First-principles data

grossular (Ca₃Al₂Si₃O₁₂), Mg incorporated on the Al sublattice
functional: r2SCAN with HSE06 band edges
remark: further charges may be stable
emission FWHM at 300 K for electron capture in charge state 0: 0.77 eV

β-calcium tetraborate, Li incorporated on the Ca sublattice
functional: r2SCAN with HSE06 band edges
remark: further charges may be stable
emission FWHM at 300 K for electron capture in charge state 0: 0.98 eV

BaAl₂(P₂O₇)₂ in P1̄, #2, Ti incorporated on the Al sublattice
functional: r2SCAN with HSE06 band edges
luminescence band width at 300 K for capture of a hole by the defect with charge 0: 0.82 eV

Mg2GeSiN4 in Pmn21, Ge vacancy
functional: r2SCAN with HSE06 band edges
luminescence band width at 300 K for capture of a hole by the defect with charge -2: 0.49 eV

beta-ZnP2 in P21/c, O on P's site, site 4e at 0.08 0.74 0.89
functional: r2SCAN with HSE06 band edges
luminescence band width at 300 K for capture of a hole by the defect with charge -1: 0.32 eV

magnesium zinc selenide (MgZnSe₂) in Pmn2₁, #31, missing Mg atom
functional: r2SCAN+rVV10 with HSE06 band edges
emission FWHM at 300 K for electron capture in charge state -1: 0.35 eV

rock-salt strontium selenide in Fm3̄m, #225, missing Se atom
functional: r2SCAN+rVV10 with HSE06 band edges
remark: further charges may be stable
emission FWHM at 300 K for electron capture in charge state +2: 0.37 eV

carbon in Fd3̄m, #227, substitutional Li
functional: r2SCAN with HSE06 band edges
emission FWHM at 300 K for electron capture in charge state 0: 0.40 eV

calcium indium sulfide in Cccm, #66, N incorporated on the S sublattice, site 8l at 0.21 0.93 0
functional: r2SCAN with HSE06 band edges
remark: further charges may be stable
emission FWHM at 300 K for electron capture in charge state 0: 0.57 eV

rhombohedral perovskite lanthanum aluminate, Cr incorporated on the Al sublattice
functional: r2SCAN with HSE06 band edges
emission FWHM at 300 K for electron capture in charge state +1: 0.65 eV

BeGeN₂ in Pna2₁, #33, Be on the Ge site
functional: r2SCAN with HSE06 band edges
remark: further charges may be stable
emission FWHM at 300 K for electron capture in charge state -1: 0.67 eV

orthorhombic perovskite strontium zirconate in Pnma, #62, missing O atom, site 4c at 0.48 0.25 0.57
functional: r2SCAN with HSE06 band edges
remark: further charges may be stable
luminescence band width at 300 K for capture of a hole by the defect with charge +1: 0.64 eV